According to r2SCAN, Tb3Ag3Ga8 (Immm) (remark: metallic, and in good metals electrons carry most of the heat) has a B/G of 1.75, a speed of longitudinal sound waves of 4.29 km/s, a transverse acoustic velocity of 2.44 km/s, an average speed of sound of 2.71 km/s, a T_Debye of 304 K and a minimum phonon thermal conductivity of 0.72 W m⁻¹ K⁻¹.
According to r2SCAN, orthorhombic Pr6N3S4Br (Pnma) has a B/G of 1.97, a speed of longitudinal sound waves of 4.78 km/s, a transverse acoustic velocity of 2.63 km/s, an average speed of sound of 2.93 km/s, a T_Debye of 306 K and a minimum phonon thermal conductivity of 0.69 W m⁻¹ K⁻¹.
According to r2SCAN, orthorhombic SrAg2BSe4 (I222) (remark: metallic, and in good metals electrons carry most of the heat) has a B/G of 2.48, a speed of longitudinal sound waves of 3.84 km/s, a transverse acoustic velocity of 1.96 km/s, an average speed of sound of 2.20 km/s, a T_Debye of 232 K and a minimum phonon thermal conductivity of 0.54 W m⁻¹ K⁻¹.
According to r2SCAN, monoclinic Ag2TeO3 (P21/c) has a B/G of 4.47, a speed of longitudinal sound waves of 2.62 km/s, a transverse acoustic velocity of 1.09 km/s, an average speed of sound of 1.23 km/s, a T_Debye of 148 K and a minimum phonon thermal conductivity of 0.43 W m⁻¹ K⁻¹.